## Si₄Ge₂As₃P₃, isolated sheet
GGA-PBEsol results
remark: doubtful
ionization potential: 5.5 eV

## ordered W₀.₅Mo₀.₅S₂, isolated sheet, biaxially strained in plane by +1.5%
TPSS results
ionization potential: 5.8 eV

## ScSbSe3, sheet
GGA-PBEsol results
remark: doubtful
ionization potential: 5.0 eV

## HfZrSn2Se8, sheet
DFT-LDA results
ionization potential: 6.1 eV

## In₂Ga₄Se₃S₃, isolated sheet, uniaxial Δa/a0 = +6% at fixed transverse dimensions, with a the shortest lattice vector
GGA-PBE results
remark: doubtful
ionization potential: 5.9 eV

## InSe, isolated sheet, uniaxial strain εxx = +2%, x ∥ shortest lattice vector
GGA-PBE results
ionization potential: 5.5 eV

## Sc₂Sb₂SeS₃Te₂, isolated sheet
DFT-LDA results
remark: doubtful
ionization potential: 6.3 eV

## MoS₂, isolated sheet, biaxially strained in plane by +1.5%
GGA-PBEsol results
ionization potential: 5.9 eV